{"compound": "HCOOH* + F* → HCOO* + HF* on Ru(0001)", "method": "RPBE//rev-vdW-DF2", "remark": "not checked against measurements", "ΔE of reaction with adsorbates at infinite separation [eV]": -0.28}
{"compound": "H-transfer step from adsorbed CH3CH2CH3 to the Mo(110) surface, CH3CH2CH3* → CH3CH2CH2* + H*", "method": "RPBE//rev-vdW-DF2", "remark": "not checked against measurements", "ΔE of reaction with adsorbates at infinite separation [eV]": -0.35}